Calculated properties

At the GLLB-SC level, Al8Se5S3 (Pm) (+1.6% biaxial strain in the (001) plane) (remark: doubtful) shows an electron band mass of 0.50 m₀.
According to DFT-LDA, Ge<sub>2</sub>Si (Imma, no. 74) has an electron band mass of 0.17 m₀.
According to SCAN, YAlO3 (Cm) has an electron band mass of 0.42 m₀.
At the r2SCAN meta-GGA level, CSiO<sub>4</sub> (C222<sub>1</sub>, no. 20) shows an electron band mass of 0.55 m₀.
According to GGA-PBE, rock-salt LiCl (Fm-3m) (+2% biaxial strain in the (001) plane) has an electron band mass of 0.46 m₀.
At the GGA-PBEsol level, cadmium metastannate (R32, no. 155) (+2.25% uniaxial strain along [1-100]) shows an electron band mass of 0.15 m₀.
According to GGA-PBEsol, MgHgSe2 (Pm) has an electron band mass of 0.07 m₀.
According to r2SCAN meta-GGA, LuScSi<sub>2</sub>Se<sub>7</sub> (C2, no. 5) (at 8 GPa) has an electron band mass of 0.49 m₀.
According to GGA-PBE, SrCdOTe (Cmcm, no. 63) has an electron band mass of 0.09 m₀.
At the DFT-LDA level, CsRbTiCl6 (F-43m) (remark: doubtful) shows an electron band mass of 2.21 m₀.
According to GGA-PBE, A-lanthanum sesquioxide (+1% uniaxial strain along [0001]) (remark: doubtful) has an electron band mass of 1.49 m₀.
According to r²SCAN+D3(BJ), LiCuCl2 (R-3m) (at 6 GPa) has an electron band mass of 0.42 m₀.
According to PBE+D3(BJ), In3GaSe4 (Cm) has an electron band mass of 0.07 m₀.
At the PBE+D3(BJ) level, Ga8TeSe7 (P3m1) (-2.4% biaxial strain in the (0001) plane, other dimensions held) shows an electron band mass of 0.33 m₀.
At the GGA-PBE level, KBiTi2O6 (Fm-3m) shows an electron band mass of 0.30 m₀.
According to GGA-PBE, a freestanding sheet of GeBi<sub>2</sub>Te<sub>4</sub> has an electron band mass of 0.09 m₀.